At the DFT-r2SCAN level, the (100) surface of Sc2CoSi2 [P4/mbm] (6.1 Å film) shows a work function Φ of 3.39 eV.
At the DFT-PBEsol level, the (101) surface plane of CaFe₂Si₂ [No. 139] (7.2 Å thick layer) shows a work function Φ of 4.44 eV.
At the DFT-r2SCAN level, the (11-20) surface of Fe5Si [P-3m1] (7.9 Å film) shows a work function Φ of 4.85 eV.
According to DFT-PBEsol, the (110) surface plane of PdRhYZn [No. 216] (6.8 Å thick layer) has a work function Φ of 3.69 eV.
At the DFT-PBEsol level, the (112̄0) surface plane of GaIn₄Se₂Te₃ [No. 166] (4.2 Å thick layer) shows a work function Φ of 4.63 eV.
According to r2SCAN+rVV10, the (101) surface plane of Al₃Co₂Ni [No. 123] (10.7 Å thick layer) has a work function Φ of 4.15 eV.
According to DFT-PBEsol, yttrium replacing americium (Y_Am) in a sheet of americium(III) oxybromide (AmOBr) (with 12.5% yttrium) (remark: doubtful) has a work function Φ of 5.26 eV.
According to r2SCAN+SOC, the (112̄0) surface plane of C₃Ta₃W [No. 160] (7.7 Å thick layer) has a work function Φ of 4.06 eV.
At the DFT-PBEsol level, a (100)-oriented film of Ca₂SrZn₂ (thickness: approx. 9 Å, indexing: ordered cell) shows a work function Φ of 2.86 eV.
At the DFT-HSE06 level, the (001) surface plane of Ga₃Sr₂ [No. 63] (8.6 Å thick layer) shows a work function Φ of 3.05 eV.
According to DFT-r2SCAN, the (010) surface plane of AlBa₂ [No. 12] (4.5 Å thick layer) has a work function Φ of 2.11 eV.
At the r2SCAN+rVV10 level, the (100) surface plane of Fe₇Ir [No. 139] (6.0 Å thick layer) shows a work function Φ of 4.96 eV.
At the HISS level, a (110)-oriented film of Pd₅Pt₄Zn₄ (slab thickness of about 14 Å, indexed in the ordered cell, Pt atoms nearest the surface replaced with Au) shows a work function Φ of 4.71 eV.
At the DFT-r2SCAN level, the (101) surface plane of Al₂Sc₃Zn [No. 123] (12.5 Å thick layer) shows a work function Φ of 3.71 eV.
At the DFT (LDA) level, the (101) surface plane of CSi₄ [No. 141] (10.4 Å thick layer) shows a work function Φ of 5.19 eV.
According to DFT-r2SCAN, the (100) surface plane of As₂CoU [No. 129] (3.9 Å thick layer) (remark: doubtful) has a work function Φ of 4.96 eV.